Calculated properties

## copper aluminum disulfide (Cmmm)
DFT-r2SCAN results
magnetic moment per atom: 0.0 Bohr magnetons per atom

## CsLiWS4 (I-4)
r²SCAN+rVV10 results
magnetic moment per atom: 0.0 Bohr magnetons per atom

## KMnHO (Cc)
r²SCAN+rVV10 results
magnetic moment per atom: 0.0 Bohr magnetons per atom

## europium(II) metasilicate (P2_12_12_1)
DFT-PBE results
magnetic moment per atom: 1.4 Bohr magnetons per atom